Task: estimate the HSE06 result for a neutral missing chlorine atom in Rb2PdF3Cl (Amm2) (28-atom cell).
Answer: calculated gap between the highest occupied and lowest unoccupied levels 2.712 eV, total spin moment ms of the cell 1 Bohr magnetons and highest spin moment of any atom 0.691 Bohr magnetons